| Compound | Symmetry | Case | Functional | Remark | Result |
|---|---|---|---|---|---|
| MgZnTe2 | P-4m2 | - | r2SCAN | - | r2SCAN electronic dielectric constant 6.26 |
| K2NaInAs2 | Ibam | - | r2SCAN+rVV10 | - | shear modulus 15 GPa; modulus of elasticity in tension 37 GPa |
| Rb18La5TiSb12O36 | C2/m | - | HSE06 | - | calculated band gap 2.31 eV |
| potassium iron(II) fluoride (KFeF3) | Cmmm | - | r2SCAN+U | - | magnetic moment per atom 0.00 μ_B/atom |
| kyawthuite (bismuth antimonate) | C2/c | - | a symmetry test for polarity (on r2SCAN's structure) | - | ideal switching field 0 MV/cm |
| Ca3AlO(100) | Pm-3m | - | r2SCAN | - | E_surf 0.78 J m-2 |
| Co4Al5Si | P3m1 | - | r2SCAN | - | enthalpy of formation -0.39 eV atom⁻¹ |
| TiIrSi(210) | Pnma | - | r2SCAN | - | r2SCAN-calculated energy of nondissociative adsorption of H2O -1.03 eV |
| NASICON Na4Hf2Si3O12 | - | - | r2SCAN | - | enthalpy of formation -3.01 eV atom⁻¹ |
| Zr3P | P42/n | - | r2SCAN | - | volume 19.7 Å^3/atom |
| Sr3Ta2O8 | I41/a | - | HSE06 | - | volume 14.5 Å^3/atom |
| Sr24Ca7MnO32 | R3m | - | PBE0 | the magnetic order is undecided | maximum local magnetic moment 4.06 μ_B; volume magnetization μ0M 0.06 T |
| Ag8Bi7ScF32 | I4/mmm | - | r2SCAN0 | - | density ρ 7.00 g/cm³; decomposition energy (negative if stable) 29 meV/atom |
| Cs2HgGeTe4 | I-42m | - | HSEsol | - | volume 37.4 Å^3/atom |
| In32GeP31 | P-43m | - | r2SCAN+rVV10 | - | volume 25.6 Å^3/atom |
| Ti4SiN3(20-23) | P63/mmc | - | r2SCAN | - | E_surf 1.98 J m-2 |
| tungsten sulfoselenide (WSeS) | P-3m1 | - | r2SCAN+rVV10 | - | shear modulus 40 GPa; modulus of elasticity in tension 98 GPa |
| Ag2MgGeTe4 | I-42m | - | r2SCAN+rVV10 | - | volume 31.5 Å^3/atom |
| chalcopyrite-type zinc tin phosphide | - | - | r2SCAN | - | magnetic moment per atom 0.00 μ_B/atom |
| Ba5SrO6 | C2/m | - | G0W0@r2SCAN | - | calculated difference between the direct and fundamental G0W0 band gaps without excitonic effects 0.00 eV |
| Ca3Pd2Al9(001) | Immm | - | r2SCAN+rVV10 | - | E_surf 1.24 J m-2 |
| Eu2Y | P63/mmc | (0001) surface | r2SCAN+rVV10 | - | E_surf 0.62 J m-2 |
| Mn5ZnGa4 | P4/mmm | - | r2SCAN | the magnetic order is undecided | maximum local magnetic moment 3.50 μ_B; volume magnetization μ0M 0.28 T; abs(P(EF)) 16 %; FM stabilisation energy against the most favourable competing order -53 meV per magnetic atom |
| Ti5Al11(114) | P4mm | - | RPBE | on the second side of (114), with the saddle 0.45 eV below the gas | dissociative adsorption barrier of gas-phase N2 (RPBE) 0.00 eV |